elemental silicon-I, Pd on a lattice site (PdSi), charge -1, spin 1/2, about C1 symmetry, nucleus: Si with 4 Si at 2.35 to 2.38 Å, 3.67 Å from the atom with the most spin, mean of 2 alike | HSE06 hybrid DFT (remark: not the lowest state that a search found; the ground state is unsure; rough, as it's sensitive to the k-mesh; the isotropic part lacks core polarization) | smallest-magnitude principal value of the ²⁹Si hyperfine tensor: -18.7 MHz | intermediate-magnitude principal value of the ²⁹Si hyperfine tensor: -19.2 MHz | ²⁹Si A-tensor eigenvalue of greatest magnitude: -26.2 MHz